Simulation summary

At the ωB97M-V//r²SCAN+rVV10 level, the etch step (*Si)2SiF2 + HCl(g) → (*Si)SiClF2 + *SiH (HCl breaking the Si-Si back bond; once the site has reacted with 1 HF) on Si(111) with one H on each top Si atom (A = 1.15 nm² per surface cell) (remark: not checked against measurements) shows a pre-reaction adsorption energy, negative for a bound state of -0.20 eV and an energy of the product relative to the separated reactants of -0.80 eV. At the r²SCAN+rVV10 level, the etch step (*O)2SiF2 + CH3F(g) → (*O)SiF3 + *OCH3 (CH3F breaking the Si-O back bond; once the site has reacted with 1 HF) on (101)-oriented SiO2 in the alpha-cristobalite phase with 4.9 surface F atoms per nm² (1.63 nm² slab model) (remark: not checked against measurements) shows a pre-reaction adsorption energy (negative = favorable) of -0.30 eV, an energy change on forming the product from the separated reactants of -0.38 eV and an energy change on forming the product from the separated reactants at the most favourable site identified of -0.49 eV. At the HSE06-D3(BJ)//r²SCAN+rVV10 with a ωB97M-V cluster correction level, the reaction GeCl2(g) + Cl* → GeCl3* (insertion in a surface bond) at a surface Ge atom next to Si on (2×1) phase of Cl-capped Si(001) (lateral cell size 2.36 nm²) (remark: not checked against measurements) shows an adsorption energy prior to reaction (negative values indicate binding) of -0.42 eV and an E(product) − E(separated reactants) of -0.65 eV.